DFT results

AgBF4 (Cmcm) by r2SCAN (remark: without LO-TO splitting) -> highest zone-center phonon 1069 cm-1